DFT results

Task: estimate the r2SCAN+rVV10 result for a free-standing ZrO$_2$ slab (parent phase: polar orthorhombic Pca21, orientation: (011), cation layers: 12) (polar direction c, 38 Å² surface cell with 1 H⁺ attached to the negative face and 1 OH⁻ to the positive face) (remark: the same calculation in HSE06 missed its lab check; sensitive to the arrangement of H; the k-mesh can miss a band edge).
Answer: ionisation energy (from the bulk band edge, polarization's positive face) 7.30 eV and ionisation energy (from the bulk band edge, polarization's negative face) 6.04 eV

Q: What does one-shot HSE06 on r2SCAN+rVV10 orbitals and geometries give for a freestanding Hf$_{0.5}$Zr$_{0.5}$O$_2$ membrane with (-101) faces and 8 cation layers, derived from the monoclinic P21/c polymorph (Hf/Zr alternating plane by plane, coverage of 1 added O (as peroxide) per 35 Å² on each face) (remark: this method missed its lab check; the k-mesh can miss a band edge)?
A: The ionisation energy (from the bulk band edge, face with the higher vacuum level) is 9.01 eV and the ionisation energy (from the bulk band edge, face with the lower vacuum level) is 7.84 eV.

Task: estimate the r2SCAN+rVV10 result for a free-standing (111) slab of cubic (Fm-3m) HfO$_2$ with 5 cation layers (at +1.5% biaxial strain, bare, held to its symmetry) (remark: the same calculation in HSE06 missed its lab check; keeps its phase only while its symmetry is held; the k-mesh can miss a band edge).
Answer: ionisation energy (from the bulk band edge, mean of both faces) 7.07 eV